[r2SCAN on HSE06 geometries] α-aluminum oxide (R-3c), carbon dopant on an oxygen site complexed with a carbon dopant on an oxygen site, charge 0, spin 1, about C1 symmetry, nucleus: C with 1 C at 1.43 Å and 3 Al at 1.97 to 2.05 Å, part of the defect, 1.43 Å from the atom with the most spin: net spin on the atom (in its Voronoi cell) = 0.595 electrons
[DD-PBE0 on HSE06 geometries] rutile (titanium dioxide), ruthenium dopant on a titanium site, charge +3, spin 1/2, about Cs symmetry, nucleus: Ti with 6 O at 1.84 to 2.11 Å, 3.09 Å from the atom with the most spin, mean of 2 alike: net spin on the atom (in its Voronoi cell) = 0.013 electrons
[DD-PBE0 on HSE06 geometries] 4H-silicon carbide (P63mc), oxygen interstitial complexed with a sulfur dopant on a carbon site, 4H polytype, charge +1, spin 1/2, on the quasi-cubic site of C, about C1 symmetry, nucleus: Si with 4 C at 1.80 to 1.89 Å, 1.8 Å from the atom with the most spin (remark: this charge is never the stable one): net spin on the atom (in its Voronoi cell) = 0.022 electrons
[r2SCAN on HSE06 geometries] hexagonal lanthana, germanium dopant on a lanthanum site, charge 0, spin 1/2, about C3v symmetry, nucleus: La with 7 O at 2.34 to 2.78 Å, 6.65 Å from the atom with the most spin (remark: this charge is never the stable one): net spin on the atom (in its Voronoi cell) = 0.001 electrons
[r2SCAN on HSE06 geometries] cubic BN (boron nitride) (F-43m), silicon dopant on a boron site complexed with a carbon dopant on a boron site, charge +1, spin 1/2, about Cs symmetry, nucleus: Si with 4 N at 1.63 to 1.69 Å, part of the defect, 2.84 Å from the atom with the most spin (remark: this charge is never the stable one): net spin on the atom (in its Voronoi cell) = 0.005 electrons
[PBEsol on HSE06 geometries] monoclinic HfO2 (P21/c), Sn on Hf's site next to W on Hf's site, charge -2, spin 1, about C1 symmetry, nucleus: Sn with 4 O at 2.16 to 2.47 Å, part of the defect, 3.25 Å from the atom with the most spin: net spin on the atom (in its Voronoi cell) = 0.006 electrons
[PBEsol on HSE06 geometries] quartz (silica) (P3221), cadmium dopant on a silicon site, charge +2, spin 2, about C2 symmetry, nucleus: Si with 4 O at 1.60 to 1.63 Å, 3.44 Å from the atom with the most spin, mean of 2 alike (remark: a lower, rearranged state exists; the ground state is unsure): net spin on the atom (in its Voronoi cell) = -0.001 electrons
[PBEsol on HSE06 geometries] wurtzite aluminum nitride (P63mc), scandium dopant on an aluminum site complexed with a hafnium dopant on an aluminum site, charge -1, spin 1, about Cs symmetry, nucleus: Al with 4 N at 1.87 to 1.92 Å, 4.63 Å from the atom with the most spin: net spin on the atom (in its Voronoi cell) = 0.011 electrons
[PBEsol on HSE06 geometries] diamond-cubic germanium (Fd-3m), substitutional cadmium impurity, at the measured lattice, charge 0, spin 1, about C3v symmetry, nucleus: Ge with 4 Ge at 2.41 to 2.45 Å, 2.41 Å from the atom with the most spin, mean of 3 alike (remark: probably depends on the cell's size; sensitive to the k-mesh): net spin on the atom (in its Voronoi cell) = 0.012 electrons
[DD-PBE0 on HSE06 geometries] zinc-blende gallium phosphide, gallium monovacancy complexed with a silicon dopant on a gallium site, charge 0, spin 1, about Cs symmetry, nucleus: P with 3 Ga at 2.33 to 2.35 Å, 3.59 Å from the atom with the most spin: net spin on the atom (in its Voronoi cell) = 0.160 electrons
[PBEsol on HSE06 geometries] cubic indium phosphide (F-43m), phosphorus antisite on the indium site complexed with a phosphorus antisite on the indium site, charge +1, spin 1/2, about C1 symmetry, nucleus: In with 4 P at 2.54 to 2.59 Å, 6.42 Å from the atom with the most spin (remark: this charge is never the stable one): net spin on the atom (in its Voronoi cell) = 0.025 electrons
[HSE06] wurtzite zinc oxide, lithium interstitial complexed with a silver dopant on a zinc site, charge +1, spin 1/2, about Cs symmetry, nucleus: Ag with 4 O at 2.03 to 2.38 Å and 1 Li at 2.60 Å, part of the defect and with the most spin: net spin on the atom (in its Voronoi cell) = 0.417 electrons, net s spin on the atom (in its PAW sphere) = 0.011 electrons, net d spin on the atom (in its PAW sphere) = 0.379 electrons
[DD-PBE0 on HSE06 geometries] rutile tin dioxide (P42/mnm), mercury dopant on a tin site, charge -1, spin 1/2, about C2h symmetry, nucleus: Hg with 6 O at 2.14 to 2.31 Å, part of the defect and with the most spin: net spin on the atom (in its Voronoi cell) = 0.284 electrons
[PBEsol on HSE06 geometries] hexagonal gallium nitride, nitrogen self-interstitial complexed with a scandium dopant on a gallium site, charge +2, spin 1/2, about Cs symmetry, nucleus: Ga with 4 N at 1.92 to 1.97 Å, 4.68 Å from the atom with the most spin, mean of 2 alike: net spin on the atom (in its Voronoi cell) = 0.002 electrons
[r2SCAN on HSE06 geometries] cubic Y2O3 (Ia-3), Al on Y's site, charge +1, spin 1/2, on the Y site with 6 O at a mean 2.28 Å, about C1 symmetry, nucleus: Y with 6 O at 2.23 to 2.39 Å, 2.23 Å from the atom with the most spin: net spin on the atom (in its Voronoi cell) = -0.014 electrons
[HSE06] zinc-blende gallium arsenide, iridium dopant on a gallium site, charge +1, spin 1/2, about C3v symmetry, nucleus: As with 4 Ga at 2.45 to 2.46 Å, 6.22 Å from the atom with the most spin, mean of 3 alike (remark: sensitive to the k-mesh): net spin on the atom (in its Voronoi cell) = 0.017 electrons, net s spin on the atom (in its PAW sphere) = 0.002 electrons, net p spin on the atom (in its PAW sphere) = 0.008 electrons
[r2SCAN on HSE06 geometries] HfZrO4 (HZO) (Pc), lanthanum dopant on a hafnium site complexed with a carbon dopant on an oxygen site, polar orthorhombic phase, Hf and Zr in alternate (001) planes, charge 0, spin 1/2, on the O site with 2 Hf and 2 Zr at a mean 2.19 Å, about C1 symmetry, nucleus: Hf with 6 O at 2.00 to 2.30 Å and 1 C at 2.17 Å, 2.17 Å from the atom with the most spin (remark: this charge is never the stable one): net spin on the atom (in its Voronoi cell) = 0.019 electrons
[DD-PBE0 on HSE06 geometries] β-silicon nitride, oxygen interstitial complexed with a magnesium dopant on a silicon site, charge -1, spin 1/2, about Cs symmetry, nucleus: Si with 4 N at 1.71 to 1.79 Å, 2.5 Å from the atom with the most spin, mean of 2 alike: net spin on the atom (in its Voronoi cell) = 0.009 electrons
[DD-PBE0 on HSE06 geometries] monoclinic zirconium dioxide (P21/c), fluorine dopant on an oxygen site complexed with a calcium dopant on a zirconium site, charge 0, spin 1/2, on the O site with 3 Zr at a mean 2.09 Å, about C1 symmetry, nucleus: Ca with 1 F at 2.23 Å and 6 O at 2.26 to 2.40 Å, part of the defect, 2.36 Å from the atom with the most spin (remark: this charge is never the stable one): net spin on the atom (in its Voronoi cell) = 0.015 electrons
[HSE06] c-silicon, substitutional gallium impurity complexed with a substitutional gold impurity, charge -1, spin 1/2, about Cs symmetry, nucleus: Ga with 3 Si at 2.39 Å and 1 Au at 2.65 Å, part of the defect, 3.89 Å from the atom with the most spin: net spin on the atom (in its Voronoi cell) = 0.008 electrons, net s spin on the atom (in its PAW sphere) = -0.001 electrons, net p spin on the atom (in its PAW sphere) = 0.004 electrons, net d spin on the atom (in its PAW sphere) = 0.006 electrons
[PBEsol on HSE06 geometries] zircon (ZrSiO4), lanthanum dopant on a zirconium site, charge +1, spin 1, about C1 symmetry, nucleus: Si with 4 O at 1.60 to 1.65 Å, 1.65 Å from the atom with the most spin (remark: the defect's images may have set the spin's place): net spin on the atom (in its Voronoi cell) = -0.005 electrons
[r2SCAN on HSE06 geometries] cubic diamond (carbon), substitutional osmium impurity, charge +1, spin 1/2, about D2d symmetry, nucleus: C with 4 C at 1.53 to 1.54 Å, 5.05 Å from the atom with the most spin, mean of 4 alike (remark: another electronic state than HSE06's): net spin on the atom (in its Voronoi cell) = 0.000 electrons
[DD-PBE0 on HSE06 geometries] zinc-blende SiGe, cobalt dopant on a silicon site, an ordered alloy, charge -2, spin 3/2, about Td symmetry, nucleus: Si with 4 Ge at 2.39 to 2.40 Å, 7.86 Å from the atom with the most spin, mean of 12 alike: net spin on the atom (in its Voronoi cell) = 0.007 electrons
[HSE06] hafnon (hafnium silicate), titanium dopant on a hafnium site complexed with an aluminum dopant on a silicon site, charge +2, spin 3/2, about C1 symmetry, nucleus: Hf with 8 O at 2.05 to 2.31 Å, 4.05 Å from the atom with the most spin: net spin on the atom (in its Voronoi cell) = -0.014 electrons, net s spin on the atom (in its PAW sphere) = -0.001 electrons, net p spin on the atom (in its PAW sphere) = -0.001 electrons, net d spin on the atom (in its PAW sphere) = -0.013 electrons